Simulation summary

We ran PBEsol+D3(BJ) on Cd₄S₂SeTe (I4̄2m, No. 121) and found that its electron effective mass is 0.07 m_e.

We ran GGA-PBEsol on Mg₂Ag₃Sn (C2/m, No. 12) and found that its volume is 18.6 Å³/atom.